DFT results

PET-OMat-S (machine-learned potential) gives Ga2InAsSb2 (space group Imm2) an elastic Debye temperature of 237.5 K.
DFT (PBEsol) predicts that BSbO4 (space group I4_1/amd) has an elastic Debye temperature of 721.8 K.
PBEsol+D3(BJ) predicts that Cs3IBr2 (space group P-6m2) has an elastic Debye temperature of 98.52 K.
SevenNet-0 (machine-learned potential) gives B3Al5N8 (space group Pm) an elastic Debye temperature of 913.0 K.
DFT (PBE) predicts that Ga4P2AsSb (space group P-42m) has an elastic Debye temperature of 337.8 K.
DFT (PBEsol) gives In4NPAs2 (space group Cm) (remark: doubtful) an elastic Debye temperature of 246.7 K.
DFT (PBE) gives Zn2NiO3 (space group P-3m1) an elastic Debye temperature of 478.5 K and a hole mass (harmonic mean over directions) of 1.447 m_e.
revPBE predicts that PdCd (space group P-6m2) has an elastic Debye temperature of 197.4 K.
DFT (PBEsol) gives Ga3AlS6 (space group R3) an elastic Debye temperature of 388.5 K.
DFT (PBEsol) predicts that half-Heusler CoMnSb (space group F-43m) has an elastic Debye temperature of 360.2 K.
DFT (PBE) predicts that YScAlN3 (space group P3m1) has an elastic Debye temperature of 719.3 K.
DFT (PBE) predicts that GaAlPSb (space group P3m1) has an elastic Debye temperature of 334.2 K.